formula, system, method, remark, ⁶⁷Zn NQCC (C_Q) [MHz]
InGaZnO4 in the amorphous phase, "Zn atom (bonded to 4 O at 1.90 to 2.07 Å), defect-free quenched configuration #2", r2SCAN with semicore states, such values missed their lab check; a learned potential made the glass, -18.2